{"formula": "Y3Fe2Si3", "sg": "Cmcm", "xc": "DFT-r2SCAN", "bulk modulus B [GPa]": 93}
{"formula": "Ti2AsS", "sg": "P-6m2", "xc": "DFT-r2SCAN", "density [g/cm3]": 5.15, "cohesion energy [eV/atom]": 5.08, "D(E_F) [per eV per atom]": 0.555}
{"formula": "Zr4TaC5", "sg": "I4/mmm", "xc": "DFT-r2SCAN", "formation energy from the elements [eV/atom]": -0.95}
{"formula": "(001) BaPd3Ag2 surface", "sg": "Cmmm", "xc": "DFT-r2SCAN", "surface formation energy [J m⁻²]": 1.10}
{"formula": "ordered Sn0.5Ge0.5O2", "sg": "P-421m", "xc": "DFT-HSE06", "calculated E_gap [eV]": 3.09}
{"formula": "(103) HfNi2 surface", "sg": "I4/mmm", "case": "no spin", "xc": "DFT-r2SCAN", "surface formation energy [J m⁻²]": 2.13}
{"formula": "normal spinel CoGa2O4", "xc": "r2SCAN+U+rVV10", "net magnetic moment μ [μB/atom]": 0.00}
{"formula": "Ti2Al3", "sg": "P4/m", "xc": "DFT-r2SCAN", "net magnetic moment μ [μB/atom]": 0.00}
{"formula": "Zr3AsTe3", "sg": "P3m1", "xc": "r2SCAN+rVV10", "shear modulus of elasticity [GPa]": 24, "Young's modulus of elasticity [GPa]": 62}
{"formula": "ZrTiIr", "sg": "I4mm", "xc": "DFT-r2SCAN", "formation energy from the elements [eV/atom]": -0.67}
{"formula": "Hg2Tl2Te", "sg": "R-3m", "xc": "optB86b-vdW", "density [g/cm3]": 9.97, "ΔE vs. competing phases [meV per atom]": 12, "D(E_F) [per eV per atom]": 0.03}
{"formula": "TiTa2Nb2", "sg": "C2/m", "xc": "DFT-r2SCAN", "bulk modulus B [GPa]": 171}
{"formula": "(210) YIrCu surface", "sg": "Pnma", "xc": "r2SCAN+rVV10", "surface formation energy [J m⁻²]": 1.63}
{"formula": "Ba16Sc7ZrMo8O48", "sg": "I4/mmm", "xc": "r2SCAN+U", "density [g/cm3]": 6.21, "ΔE vs. competing phases [meV per atom]": 1}
{"formula": "(110) Ag2HgGeSe4 surface", "sg": "I-42m", "case": "slab: large", "xc": "the study of adsorption in HSE06+D4 (starting from r2SCAN+rVV10's structures)", "energy of adsorption of CO from the D4-corrected HSE06 hybrid functional [eV]": -0.53}
{"formula": "LaPt4In6", "sg": "I-42m", "xc": "r2SCAN+rVV10", "V/N [Å^3/atom]": 22.2}
{"formula": "NaCl", "sg": "P63/mmc", "xc": "DFT-r2SCAN", "bulk modulus B [GPa]": 21, "measured": "NaCl (halite, Fm-3m): bulk modulus = 24.9 GPa (298 K, adiabatic)"}
{"formula": "Sr2PbV2O8", "sg": "R3m", "xc": "r2SCAN+U", "V/N [Å^3/atom]": 14.2}
{"formula": "Bi2MgO5", "sg": "Pbca", "xc": "r2SCAN+rVV10", "density [g/cm3]": 8.00, "ΔE vs. competing phases [meV per atom]": 44, "cohesion energy [eV/atom]": 4.24}
{"formula": "Ca2SnO4", "sg": "Fd-3m", "xc": "HSE06 with spin-orbit coupling where it matters, at 300 K", "electron density-of-states effective mass (HSE06) [m0]": 0.37}
{"formula": "Zr15TaO32", "sg": "P1", "xc": "DFT-r2SCAN", "net magnetic moment μ [μB/atom]": 0.00}
{"formula": "(11-20) ScGaO3 surface", "sg": "P63cm", "xc": "DFT-r2SCAN", "surface formation energy [J m⁻²]": 1.12}
{"formula": "RhPd2", "sg": "P-3m1", "xc": "DFT-PBEsol", "V/N [Å^3/atom]": 14.2}
{"formula": "Mg2GeN2", "sg": "P42/mbc", "xc": "DFT-r2SCAN", "net magnetic moment μ [μB/atom]": 0.00}
{"formula": "Ge5SbTe7", "sg": "Cm", "case": "(001) surface", "xc": "RPBE", "remark": "relaxed again to a c axis 14% longer than its try's", "RPBE E_ad(CO) [eV]": -0.01, "RPBE E_ad(COOH) [eV]": 0.21, "RPBE adsorption energy difference (CO minus COOH) [eV]": -0.22}
{"formula": "Ba3(UO2)2(As2O7)(AsO4)2", "sg": "C2/c", "xc": "r2SCAN+rVV10", "formation energy from the elements [eV/atom]": -2.49}
{"formula": "TaS5", "sg": "P21/m", "xc": "r2SCAN+rVV10", "interlayer sliding barrier [meV/Å^2]": 4.60, "sliding energy barrier (higher value if there are two interlayer gaps) [meV/Å^2]": 4.60}
{"formula": "MgHg2CdSe4", "sg": "I-42m", "xc": "DFT-HSE06", "calculated minimum direct energy gap [eV]": 1.13, "bandgap calculated with spin–orbit coupling (SOC) [eV]": 1.01}
{"formula": "InRu2O6", "sg": "P321", "xc": "DFT-r2SCAN", "formation energy from the elements [eV/atom]": -1.19}
{"formula": "Co7O2(AsO6)(AsO4)", "sg": "Imma", "xc": "r2SCAN+U", "V/N [Å^3/atom]": 10.7}
{"formula": "KTaO3", "sg": "Pnma", "xc": "DFT-r2SCAN", "net magnetic moment μ [μB/atom]": 0.00}
{"formula": "Y2CS", "sg": "R-3m", "xc": "DFT-HSE06", "formation energy from the elements [eV/atom]": -1.46}